Calculated properties

We ran MACE-MPA-0+D3(BJ) (machine-learned potential) on trigonal Li₂HfBr₆ (P3̄1m) and found that its Hill-averaged shear modulus G_H is 10.61 GPa, its Young's modulus (Voigt–Reuss–Hill average) is 26.49 GPa, its second-order elastic constant C11 is 48.59 GPa, its second-order elastic constant C12 is 11.78 GPa, its second-order elastic constant C13 is 4.35 GPa and its second-order elastic constant C33 is 28.04 GPa. We ran DFT (PBEsol) on tetragonal YCdAsO (P4/nmm) and found that its second-order elastic constant C33 is 103.4 GPa, its second-order elastic constant C44 is 21.93 GPa, its Poisson's ratio (Voigt–Reuss–Hill average) is 0.300, its longitudinal acoustic velocity (polycrystalline average) is 4.335 km s⁻¹, its v_t (polycrystal) is 2.315 km s⁻¹ and its Debye temperature from elastic constants is 291.6 K. When rhombohedral NaCdI₃ (R3̄) (under biaxial strain of +1% in the (0001) plane) is calculated with DFT (PBEsol), the average volume per atom is 36 Å3/atom. When tetragonal Pt₈Al (I4/mmm) ([001] axis strained uniaxially by -1%) is calculated with DFT (PBEsol), the mean density of states in a window of roughly ±0.2 eV centred on E_F is 0.911 states/eV per atom, the strain energy is 0.669 meV per atom and the uniaxial stress σ (positive in tension) is -1.458 GPa. We ran HSE06 hybrid DFT on tetragonal Cd₄SSe₂Te (P4̄m2) and found that its enthalpy of formation is -0.7 eV per atom. We ran HSE06 hybrid DFT on orthorhombic In₇AlSb₈ (Amm2) (-3% axial strain along [010] at fixed cross-section) and found that its calculated E_gap is 0.6 eV. We ran r2SCAN meta-GGA on Al2NbB4 (Immm) and found that its mean density of states in a window of roughly ±0.2 eV centred on E_F is 0.215 states/eV per atom. When Cd2AlNS2 (Cmc21) (on the lattice of Zn2AlNS2) is calculated with evGW0@PBEsol, the calculated E_gap is 3.1 eV. When anatase TiO2 (I41/amd) (+1.5% shear strain between [001] and [110]) is calculated with Buckingham (force field), the strain energy is 0.201 meV per atom and the shearing stress (τ) is 0.380 GPa. We ran SOGGA on orthorhombic Zr₄As₃O (Cmmm) and found that its average volume per atom is 18 Å3/atom. We ran optB88-vdW on trigonal HfTiVTe₆ (P3m1) (remark: doubtful: it includes the strain energy of another functional's geometry) and found that its enthalpy of formation is -0.6 eV per atom. We ran DFT (PBEsol) on murdochite-type Mg₆MnO₈ ([001] axis strained uniaxially by -0.5%) and found that its largest atomic spin magnetic moment is 2.747 μ_B, its MAE per atom (> 0 for easy axis) is 0.000 meV per atom, its magnetocrystalline anisotropy energy density (positive for an easy axis) is -0.001 MJ/m³, its strain energy is 0.209 meV per atom and its uniaxial stress σ (positive in tension) is -1.203 GPa. We ran DFT (PBEsol) on cubic ZnTiCl₆ (Fm3̄m) and found that its lowest Γ-point phonon frequency excluding acoustic modes (imaginary reported as negative) is -66.81 1/cm. When rhombohedral Pb₆CdSTe₆ (R3m) is calculated with PET-MAD-S 1.6 (machine-learned potential), the B_0 is 42 GPa. When K2TaNbO6 (Imm2) is calculated with AM05 (remark: doubtful: it includes the strain energy of another functional's geometry), the enthalpy of formation is -2.7 eV per atom. When tetragonal Hf₃WO₈ (P4̄m2) is calculated with SCAN, the mean density of states in a window of roughly ±0.4 eV centred on E_F is 0.309 states/eV per atom.